Calculated properties

LDA + Kubo-Greenwood on PBEsol geometries run on Cu (Fm-3m), random distribution of Cl on the Cu sublattice, N_defects/N_sites = 12.0/100, static ions, directional average (remark: the lattice partly rebuilt itself on relaxing; a cell changed shape, which a film might not allow) finished: electrical resistivity in the T → 0 limit = 106 micro-ohm cm, concentration-normalised residual resistivity of the defects = 8.8 μΩ cm per % of sites
CCSD(T)//ωB97X-D3(BJ) run on gaseous FeCp(CO), name: carbonyl(cyclopentadienyl)iron (remark: not checked against measurements) finished: IE_v = 7.42 eV, vertical EA = 0.45 eV, electron affinity E(optimized neutral) − E(optimized anion) = 0.76 eV, anion VDE = 0.93 eV